MgZnO₂ (Pmc2₁) with 12.5% Si substitution for Mg (2.6×10²¹ cm⁻³), ordered alloy, neutral dopants in a periodic supercell, undoped r2SCAN lattice parameters, without SOC; TASK on r²SCAN geometries (remark: not checked against measurements); free-electron count per dopant: 2
Zn₂SnO₄ (P₄₁₂₂) doped to 3.1×10²¹ cm⁻³ with F on the O sublattice (6.25% of sites), periodic dopant array (neutral), site among 3 Zn and 1 Sn, lattice not relaxed for doping (undoped r2SCAN), site symmetry 1, without SOC; TASK on r²SCAN geometries (remark: not checked against measurements; another form is close in energy, and other methods may prefer it); free-electron count per dopant: 1
Cl-substituted CdTe (F-43m, 1.56% Cl occupancy on the Te site, 2.3×10²⁰ cm⁻³), regular array of uncharged dopant atoms, r2SCAN+rVV10-optimized cell of the undoped host, spin-orbit effects omitted; LAK on r²SCAN geometries (remark: not checked against measurements); free-electron count per dopant: 1
GaSb (F-43m) with a substitutional tin concentration of 1.1×10²¹ cm⁻³ (6.25% of the gallium sublattice), regular array of uncharged dopant atoms, r2SCAN+rVV10-optimized cell of the undoped host, spin-orbit effects omitted; HSE06 on r²SCAN geometries (remark: not checked against measurements); free-electron count per dopant: 1; calculated undoped band-gap energy E_g0: 0.838 eV
In₂O₃:Br (Ia-3, [Br] = 4.8×10²⁰ cm⁻³, 1.04% of O sites), periodic dopants in the neutral charge state, lattice vectors of the r2SCAN-relaxed undoped host, spin-orbit effects omitted; r2SCAN (remark: not checked against measurements); free-electron count per dopant: 1
wurtzite CdS (P63mc) with I on 1.39% of the S sites (2.8×10²⁰ cm⁻³), periodic array of neutral dopants, at the undoped r2SCAN+rVV10 lattice, no spin-orbit coupling; r2SCAN (remark: not checked against measurements); free-electron count per dopant: 1
Se-doped GaAlAs₂ (P-4m2, 1.56% of As sites substituted, 3.4×10²⁰ cm⁻³), ordered alloy, neutral dopants in a periodic supercell, undoped r2SCAN lattice parameters, without SOC; r2SCAN (remark: not checked against measurements); free-electron count per dopant: 1
MgZnO₂ (Pmc2₁) with 6.25% Nb substitution for Zn (1.3×10²¹ cm⁻³), ordered alloy, neutral dopants in a periodic supercell, undoped r2SCAN lattice parameters, without SOC; LAK on r²SCAN geometries (remark: not checked against measurements; one dopant per cell can't show mixed charge states); free-electron count per dopant: 1
3C-SiC (space group F-43m) with 1.56% of the Si atoms replaced by S (7.6×10²⁰ cm⁻³), periodic impurity array (q = 0), undoped r2SCAN latt. params., site sym. -43m, w/o SOC; TASK on r²SCAN geometries (remark: not checked against measurements; another form is close in energy, and other methods may prefer it); free-electron count per dopant: 2